With PBEsol+DMFT, we obtain for TaMoC2 (space group P2) a largest paramagnetic-state d-shell local moment at long times of 0.136 Bohr magnetons, a maximum equal-time d-shell moment of 1.717 Bohr magnetons and a quasiparticle mass enhancement of 1.059.
With r²SCAN, we obtain for rhombohedral BaHf4S8 (space group R-3m) an a-axis length of 7.233 Å and a c lattice constant of 22.83 Å.
With PET-OMat-S (machine-learned potential), we obtain for Cu3Pd5Sn3 (space group Cm) (remark: doubtful: the cell and its end members may not have kept one structure) a mixing enthalpy with respect to C2/m Pd8Sn3 and C2/m Cu8Sn3 of -49.45 meV atom⁻¹.
With GGA-PBEsol, we obtain for V3CrRh20 (space group Fmm2) a volume of 13.3 Å³ per atom.
With MACE-MPA-0 (machine-learned potential), we obtain for orthorhombic Zr2TiCo2Si3 (space group Cmc21) a polycrystalline transverse sound velocity of 3.807 km s⁻¹ and a ΘD (elastic) of 512.8 K.
With r2SCAN+SOC, we obtain for Ba substituting for Sr (4-fold site) in Sr3Mg2 (space group P4/mbm) (1 in 18) (remark: doubtful: it includes the strain energy of another functional's geometry) a substitution energy of 0.05 eV.
With r²SCAN, we obtain for the (100) surface plane of tetragonal TiTa2Si2 (space group P4/mbm) (d_slab = 9.9 Å) a computed VBM–CBM gap of 0.00 eV.
Calculations on the (010) surface of MgZn2S3 (space group Imm2) (17.4 Å film) with r²SCAN yield a surface energy per unit area of 0.54 J/m².
With HSE12s, we obtain for the (010) surface of Zr2ZnAl (space group Amm2) (10.1 Å film) (remark: doubtful: it includes the strain energy of another functional's geometry) a surface energy per unit area of 1.86 J/m².
Calculations on the (100) surface plane of monoclinic Mn4CuO8 (space group C2/m) (d_slab = 7.6 Å) with r²SCAN yield an electron affinity χ of 4.33 eV.
With HSE, we obtain for the (110) surface plane of tetragonal MgSc3Ir2 (space group P4/mmm) (d_slab = 4.4 Å) an electron work function of 3.50 eV.
With GGA-PBEsol, we obtain for monoclinic In6NAs5 (space group Cm) a computed E_LUMO − E_HOMO of 0.016 eV.
With DFT-LDA, we obtain for the (110) surface of Al2GeS (space group I-42d) (7.9 Å film) an electron affinity χ of 4.30 eV.
Calculations on Cu2Fe2Co2SnGe3 (space group Pmm2) with GGA-PBEsol yield a bulk modulus B of 160 GPa.
With HSE, we obtain for the (110) surface of CsBr2 (space group I4/mmm) (13.8 Å film) a VBM depth below vacuum of 6.28 eV.
With rVV10, we obtain for a 2D form of monoclinic WSSe (space group Pm) (layer count 4) an electron effective mass of 0.52 m₀.